At the r²SCAN level, Na2Zn2TeO6 in C2221 shows a net magnetization of 0.0 μ_B/atom.

At the r²SCAN level, triclinic B4 Ca1 Hg1 O8 in P-1 shows a net magnetization of 0.0 μ_B/atom.

According to r²SCAN, antifluorite K2Te has a net magnetization of 0.0 μ_B/atom.

According to r2SCAN+D4, orthorhombic I3 La1 in Cmcm has a net magnetization of 0.0 μ_B/atom.

At the r2SCAN+rVV10 level, orthorhombic Br1 Cr1 Se1 in Pmmn (remark: the magnetic order is undecided) shows a net magnetization of 1.0 μ_B/atom.

According to r2SCAN+rVV10, rhombohedral ordered CsSn0.5Ge0.5Cl3 in R3m has a net magnetization of 0.0 μ_B/atom.

At the r2SCAN+rVV10 level, triclinic Rb2CdCr2O8·2H2O in P-1 shows a net magnetization of 0.0 μ_B/atom.

According to r²SCAN, Ba(N3)2 in I422 has a net magnetization of 0.0 μ_B/atom.

At the r²SCAN level, tetragonal Fe1 Mn2 P2 in P-4m2 shows a net magnetization of 0.8 μ_B/atom.

At the r2SCAN+rVV10 level, tetragonal Ca1 Ge1 N1 in P4/nmm shows a net magnetization of 0.0 μ_B/atom.

According to r²SCAN, PdBe4Zn in R3m has a net magnetization of 0.0 μ_B/atom.

According to r2SCAN+rVV10, rhombohedral Ag1 O2 Tl1 in R-3m has a net magnetization of 0.0 μ_B/atom.

At the r2SCAN+rVV10 level, Rb2(BF4)(HF2) in R3m shows a net magnetization of 0.0 μ_B/atom.

At the r²SCAN level, cubic Mo2 Nb1 Ti1 in Fm-3m shows a net magnetization of 0.0 μ_B/atom.

According to r²SCAN, NaN5 in Amm2 has a net magnetization of 0.0 μ_B/atom.

According to rev-vdW-DF2, rhombohedral F3 Pb1 Tl1 in R3c has a net magnetization of 0.0 μ_B/atom.

At the r²SCAN level, LiNiGe2 in Pbam shows a net magnetization of 0.0 μ_B/atom.

At the r²SCAN level, trigonal Nd2 O6 U1 in P-3m1 (remark: 4f moments left out) shows a net magnetization of 0.0 μ_B/atom.

According to r2SCAN+rVV10, trigonal Br2 I4 Sc2 Y1 in P-3m1 (remark: the magnetic order is undecided) has a net magnetization of 0.1 μ_B/atom.

At the r²SCAN level, inverse perovskite La3SnN shows a net magnetization of 0.0 μ_B/atom.

At the r2SCAN+rVV10 level, Na2PbS2 in P-3m1 shows a net magnetization of 0.0 μ_B/atom.

At the r2SCAN+U level, rhombohedral Cr2 O3 in R-3c shows a net magnetization of 0.0 μ_B/atom.

At the r²SCAN level, hexagonal Al1 Ir3 Tm2 in P6_3/mmc (remark: 4f moments left out) shows a net magnetization of 0.0 μ_B/atom.

According to r²SCAN, hexagonal Al1 Mg1 Si1 in P-62m has a net magnetization of 0.0 μ_B/atom.

At the r2SCAN+U level, CrMoF6 in R-3 shows a net magnetization of 0.0 μ_B/atom.

At the r²SCAN level, cubic Hg2 Tm1 Zn1 in Fm-3m (remark: 4f moments left out) shows a net magnetization of 0.0 μ_B/atom.

At the r2SCAN+U level, Ni3CoO4 in R-3m shows a net magnetization of 0.1 μ_B/atom.

According to GGA-PBEsol, ScTa4C3 in R-3m has a net magnetization of 0.0 μ_B/atom.

According to r2SCAN+rVV10, rhombohedral Ba2 Pt1 Rb2 in R-3m has a net magnetization of 0.0 μ_B/atom.

At the r2SCAN+rVV10 level, CdSb8As in R-3m shows a net magnetization of 0.0 μ_B/atom.

According to r²SCAN, CaBe2Ge2-type YIr2Si2 has a net magnetization of 0.0 μ_B/atom.

At the r²SCAN level, trigonal Zr5AlC3H in P3m1 shows a net magnetization of 0.1 μ_B/atom.